Computed values

When a tetragonal YSi2(001)/cubic TiCoSb(110) junction is calculated with r2SCAN+rVV10, the shortest interatomic distance across the interface is 2.20 Å and the interfacial dipole energy is 0.430 eV. When a hexagonal AuSn(0001)/hexagonal Si3N4(10-10) junction is calculated with r2SCAN+rVV10, the shortest interatomic distance across the interface is 2.10 Å and the interfacial dipole energy is -1.97 eV.